Simulation summary

formula  functional  remark  energy of the broken-symmetry singlet relative to the triplet [kJ/mol]
gaseous [V(OH)4]2  ωB97M-V//PBE0-D3(BJ)  a ground state's spin is unsure  0.2